OFR2 predicts that NbSe2 [P63/mmc] has a density of states N(E) averaged over approximately EF ± 0.4 eV of 0.633 states/eV per atom.

hybrid DFT (HSE06) predicts that Zn-site Ga (Ga_{Zn}) in tetragonal Sc₄Zn [I4/mmm] (1/5 substitution) has a density of states N(E) averaged over approximately EF ± 0.4 eV of 0.986 states/eV per atom.

HSEsol gives Si-site Sn (Sn_{Si}) in cubic LaRhSi [P2₁3] (1/8 substitution) a density of states N(E) averaged over approximately EF ± 0.4 eV of 0.319 states/eV per atom.

DFT-PBEsol predicts that Sc-site Ta (Ta_{Sc}) (next to 2 In, 2 Mg and 8 Sc) in tetragonal MgSc₆In [P4/mmm] (1/24 substitution) has a density of states N(E) averaged over approximately EF ± 0.4 eV of 1.400 states/eV per atom.

r²SCAN+rVV10 predicts that In substituting for Mo (site 2 of 2) in TaMo3Se6Te2 [P-6m2] (16.7% In) has a density of states N(E) averaged over approximately EF ± 0.4 eV of 0.336 states/eV per atom.

hybrid DFT (HSE06) predicts that orthorhombic Ni₂Al [Pnma] has a density of states N(E) averaged over approximately EF ± 0.4 eV of 0.382 states/eV per atom, a G_VRH of 67.93 GPa, an E_Hill of 181.5 GPa, a νH of 0.336, a longitudinal wave velocity of the polycrystalline aggregate of 6.209 km/s and a shear sound speed (polycrystalline) of 3.088 km/s.

hybrid DFT (HSE06) gives rhombohedral Pd₃NiSb₈ [R-3] a density of states N(E) averaged over approximately EF ± 0.4 eV of 0.268 states/eV per atom.

DFT (r2SCAN) gives monoclinic LiAgCu₁₆ [C2/m] a density of states N(E) averaged over approximately EF ± 0.4 eV of 0.286 states/eV per atom and a mixing enthalpy with respect to I4/mmm LiCu₈ and I4/mmm AgCu₈ of 2.476 meV per atom.

BLYP predicts that trigonal ordered Ge₁.₅Si₃.₅C [P3m1] has a density of states N(E) averaged over approximately EF ± 0.4 eV of 0.086 states/eV per atom.

DFT (r2SCAN) predicts that Re substituting for Ti (site 2 of 2) in D024 TiPd3 [P63/mmc] (1 in 12) (remark: doubtful) has a density of states N(E) averaged over approximately EF ± 0.4 eV of 0.385 states/eV per atom, a total magnetization of the cell of 4.403 μB and a maximum atom-resolved spin moment of 2.346 μB.

HSE12s predicts that W-site Nb (Nb_{W}) in D019 WCo₃ [P6₃/mmc] (1/6 substitution) (remark: doubtful: the cell isn't fully relaxed) has a density of states N(E) averaged over approximately EF ± 0.4 eV of 0.399 states/eV per atom, a spin polarisation near the Fermi level of 1.31 %, a total magnetization of the cell of 40.92 μB and a maximum atom-resolved spin moment of 2.535 μB.

r²SCAN+rVV10 predicts that a neutral Mg-on-Ni antisite in MgNi [P63/mmc] (36-atom cell) has a density of states N(E) averaged over approximately EF ± 0.4 eV of 0.664 states/eV per atom.

r²SCAN+D3(BJ)-ATM+SOC predicts that orthorhombic Sr₂Rh₅Zn₅ [Pmmm] has a density of states N(E) averaged over approximately EF ± 0.4 eV of 0.567 states/eV per atom.

optB88-vdW gives hexagonal TiVMo₂N₄ [P-6m2] a density of states N(E) averaged over approximately EF ± 0.4 eV of 0.411 states/eV per atom.

hybrid DFT (HSE06) gives neutral N in an interstitial position (Nᵢ) in hexagonal MgAu₆In [P-6m2] (cell size N_atoms = 24) a density of states N(E) averaged over approximately EF ± 0.4 eV of 0.231 states/eV per atom.

DFT (r2SCAN) gives a neutral Rh vacancy in RhNiZn2 [Fm-3m] (32-atom cell) a density of states N(E) averaged over approximately EF ± 0.4 eV of 0.358 states/eV per atom.

DFT-PBEsol gives monoclinic NbWO₅ [C2/c] a density of states N(E) averaged over approximately EF ± 0.4 eV of 0.450 states/eV per atom.

hybrid DFT (HSE06) predicts that C-site B (B_{C}) (next to 4 Si) in triclinic ordered Ge₁.₅Si₅.₅C [P1] (1/4 substitution) has a density of states N(E) averaged over approximately EF ± 0.4 eV of 0.074 states/eV per atom.

DFT-PBEsol predicts that SrPt4Ge12 [Im-3] has a density of states N(E) averaged over approximately EF ± 0.4 eV of 0.479 states/eV per atom.

r²SCAN+SOC predicts that Sr-site K (K_{Sr}) (next to 1 Au and 2 Pd) in tetragonal Sr₈Pd₅Au [I-4] (1/16 substitution) has a density of states N(E) averaged over approximately EF ± 0.4 eV of 0.436 states/eV per atom.

DFT (r2SCAN) predicts that N-site Se (Se_{N}) in ε-tricobalt nitride (1/6 substitution) has a density of states N(E) averaged over approximately EF ± 0.4 eV of 0.796 states/eV per atom, a spin polarisation near the Fermi level of -53.19 %, a total magnetization of the cell of 29.42 μB and a maximum atom-resolved spin moment of 1.938 μB.

hybrid DFT (HSE06) predicts that the neutral Ni vacancy (V_{Ni}) (12-fold site) in hexagonal Ni₂Ge (dinickel germanide) [P-62m] (cell size N_atoms = 27) has a density of states N(E) averaged over approximately EF ± 0.4 eV of 0.259 states/eV per atom.

r²SCAN+SOC predicts that a neutral Ba vacancy in BaRhPtIn2 [P4/nmm] (30-atom cell) has a density of states N(E) averaged over approximately EF ± 0.4 eV of 0.457 states/eV per atom.

TM predicts that Fe3Al [Fm-3m] has a density of states N(E) averaged over approximately EF ± 0.4 eV of 0.954 states/eV per atom, a spin polarisation near the Fermi level of -33.14 % and a maximum atom-resolved spin moment of 2.320 μB. Measurements on Fe3Al (Fm-3m) find an ordered moment of 2.18 μB (DO3, for Fe, 300 K, Fe_II site, spin moment, corrected to perfect atomic order).

DFT-PBEsol gives a neutral N-on-C antisite in Hf2ZrC2N [P-3m1] (24-atom cell) a density of states N(E) averaged over approximately EF ± 0.4 eV of 0.195 states/eV per atom.

vdW-DF3-opt1 gives orthorhombic Nb₂CoPtGe₂ [Pmc2₁] a density of states N(E) averaged over approximately EF ± 0.4 eV of 0.614 states/eV per atom.

hybrid DFT (HSE06) predicts that Cd substituting for Cu (site 1 of 2) in Cu3AsS3Se [Cm] (1 in 12) has a density of states N(E) averaged over approximately EF ± 0.4 eV of 0.124 states/eV per atom.

AM05 predicts that Zn substituting for Mg in Ca2MgNi2 [C2/m] (1 in 7) has a density of states N(E) averaged over approximately EF ± 0.4 eV of 0.499 states/eV per atom.

DFT-PBEsol gives orthorhombic Co₆Ni₃Cu [Amm2] a density of states N(E) averaged over approximately EF ± 0.4 eV of 1.025 states/eV per atom, a spin polarisation near the Fermi level of -66.78 % and a maximum atom-resolved spin moment of 1.687 μB.

DFT (r2SCAN) gives Zr-site Sc (Sc_{Zr}) (site 1 of 2) in hexagonal Zr₄C₂SbS [P-6m2] (1/16 substitution) a density of states N(E) averaged over approximately EF ± 0.4 eV of 0.376 states/eV per atom.

hybrid DFT (HSE06) predicts that the neutral Al vacancy (V_{Al}) (next to 5 Cu and 3 Ru) in trigonal RuCu₈Al₃ [P3m1] (cell size N_atoms = 48) has a density of states N(E) averaged over approximately EF ± 0.4 eV of 0.285 states/eV per atom.

hybrid DFT (HSE06) predicts that Ti2Ni [Fd-3m] has a density of states N(E) averaged over approximately EF ± 0.4 eV of 0.513 states/eV per atom.